Calculated properties

Task: estimate the HSE06 hybrid DFT result for Al_{Nb} in ζ-Nb₂O₅.
Answer: distance from the Al atom to its nearest neighbour, O (charge 0) 1.80 Å, displacement of the Al atom from the lattice site (charge 0) 0.19 Å, distance from the Al atom to its nearest neighbour, O (charge -2) 1.85 Å and displacement of the Al atom from the lattice site (charge -2) 0.17 Å

Q: What does DD-RSH-CAM give for Al_{Nb} in trigonal LiNbO₃ (remark: this charge state isn't settled)?
A: The distance from the Al atom to its nearest neighbour, O (charge +4) is 1.76 Å, the displacement of the Al atom from the lattice site (charge +4) is 0.49 Å, the distance from the Al atom to its nearest neighbour, O (charge +3) is 1.73 Å, the displacement of the Al atom from the lattice site (charge +3) is 0.77 Å, the distance from the Al atom to its nearest neighbour, O (charge +1) is 1.76 Å and the displacement of the Al atom from the lattice site (charge +1) is 0.59 Å.

Q: What does HSE06 hybrid DFT give for Al_{Zr} in t-ZrO₂ (remark: this charge state isn't settled)?
A: The distance from the Al atom to its nearest neighbour, O (charge +3) is 1.81 Å, the displacement of the Al atom from the lattice site (charge +3) is 0.77 Å, the distance from the Al atom to its nearest neighbour, O (charge +1) is 1.82 Å, the displacement of the Al atom from the lattice site (charge +1) is 0.56 Å, the distance from the Al atom to its nearest neighbour, O (charge -1) is 1.84 Å and the displacement of the Al atom from the lattice site (charge -1) is 0.00 Å.

Q: What does DD-RSH-CAM give for Al_{Mg} in periclase (MgO)?
A: The distance from the Al atom to its nearest neighbour, O (charge +1) is 1.96 Å and the displacement of the Al atom from the lattice site (charge +1) is 0.00 Å.

Task: estimate the DD-RSH-CAM result for Al_{Zn} in ZnInGaO₄ (R3m).
Answer: distance from the Al atom to its nearest neighbour, O (charge +1) 1.80 Å and displacement of the Al atom from the lattice site (charge +1) 0.04 Å

Q: What does r2SCAN meta-GGA give for Al_{W} in WO₃ (P2₁/c) (remark: this charge state isn't settled)?
A: The distance from the Al atom to its nearest neighbour, O (charge -3) is 1.85 Å and the displacement of the Al atom from the lattice site (charge -3) is 0.07 Å.

Task: estimate the r2SCAN meta-GGA result for Al on Sr's site in cubic SrTiO3 (Pm-3m).
Answer: distance from the Al atom to its nearest neighbour, O (charge +1) 1.85 Å and displacement of the Al atom from the lattice site (charge +1) 1.17 Å

Q: What does DD-RSH-CAM give for Al_{Si} in HfSiO₄ (I4₁/amd)?
A: The distance from the Al atom to its nearest neighbour, O (charge +1) is 1.66 Å, the displacement of the Al atom from the lattice site (charge +1) is 0.41 Å, the distance from the Al atom to its nearest neighbour, O (charge 0) is 1.69 Å, the displacement of the Al atom from the lattice site (charge 0) is 0.19 Å, the distance from the Al atom to its nearest neighbour, O (charge -1) is 1.72 Å and the displacement of the Al atom from the lattice site (charge -1) is 0.00 Å.

Task: estimate the HSE06 hybrid DFT result for Alᵢ in HfZrO₄ (P1̄) (ordered alloy) (remark: this charge state isn't settled).
Answer: distance from the Al atom to its nearest neighbour, O (charge +3) 1.78 Å and distance from the Al atom to its nearest neighbour, O (charge +1) 1.77 Å

Task: estimate the HSE06 hybrid DFT result for Al_{Ta} in LiNbO3-type LiTaO₃ (remark: this charge state isn't settled).
Answer: distance from the Al atom to its nearest neighbour, O (charge +1) 1.77 Å, displacement of the Al atom from the lattice site (charge +1) 0.51 Å, distance from the Al atom to its nearest neighbour, O (charge -2) 1.89 Å and displacement of the Al atom from the lattice site (charge -2) 0.02 Å

Q: What does r2SCAN meta-GGA give for Al_{Hf} in t-HfO₂?
A: The distance from the Al atom to its nearest neighbour, O (charge +1) is 1.81 Å and the displacement of the Al atom from the lattice site (charge +1) is 0.55 Å.

Q: What does HSE06 hybrid DFT give for Al on Si's site in α-quartz SiO2 (P3221)?
A: The distance from the Al atom to its nearest neighbour, O (charge +1) is 1.67 Å, the displacement of the Al atom from the lattice site (charge +1) is 0.07 Å, the distance from the Al atom to its nearest neighbour, O (charge 0) is 1.69 Å, the displacement of the Al atom from the lattice site (charge 0) is 0.21 Å, the distance from the Al atom to its nearest neighbour, O (charge -1) is 1.73 Å and the displacement of the Al atom from the lattice site (charge -1) is 0.08 Å.

Q: What does HSE06 hybrid DFT give for Al on Ti's site in tetragonal PbTiO3 (P4mm) (remark: this charge state isn't settled)?
A: The distance from the Al atom to its nearest neighbour, O (charge +1) is 1.82 Å, the displacement of the Al atom from the lattice site (charge +1) is 0.13 Å, the distance from the Al atom to its nearest neighbour, O (charge -1) is 1.77 Å and the displacement of the Al atom from the lattice site (charge -1) is 0.07 Å.

Task: estimate the r2SCAN meta-GGA result for Al on Ge's site in rutile GeO2 (P42/mnm).
Answer: distance from the Al atom to its nearest neighbour, O (charge 0) 1.83 Å and displacement of the Al atom from the lattice site (charge 0) 0.08 Å

Task: estimate the HSE06 hybrid DFT result for Al_{Ti} in anatase TiO₂ (remark: this charge state isn't settled).
Answer: distance from the Al atom to its nearest neighbour, O (charge +3) 1.74 Å, displacement of the Al atom from the lattice site (charge +3) 0.54 Å, distance from the Al atom to its nearest neighbour, O (charge +2) 1.76 Å, displacement of the Al atom from the lattice site (charge +2) 0.54 Å, distance from the Al atom to its nearest neighbour, O (charge -1) 1.91 Å and displacement of the Al atom from the lattice site (charge -1) 0.00 Å

Task: estimate the DD-RSH-CAM result for Al_{Ti} in Pb₂ZrTiO₆ (R3m).
Answer: distance from the Al atom to its nearest neighbour, O (charge +1) 1.80 Å, displacement of the Al atom from the lattice site (charge +1) 0.35 Å, distance from the Al atom to its nearest neighbour, O (charge -1) 1.90 Å and displacement of the Al atom from the lattice site (charge -1) 0.06 Å

Task: estimate the r2SCAN meta-GGA result for Alᵢ in paratellurite (TeO₂).
Answer: distance from the Al atom to its nearest neighbour, O (charge +3) 1.74 Å and distance from the Al atom to its nearest neighbour, O (charge +1) 1.73 Å